First-principles data

Mo4Re (C2/m), (001) biaxial strain, ε = +0.5% / GGA-PBEsol / near-Fermi-level density of states (DOS, window half-width ≈ 0.2 eV) 0.828 states/eV per atom / mean biaxial stress (tension positive) 2.178 GPa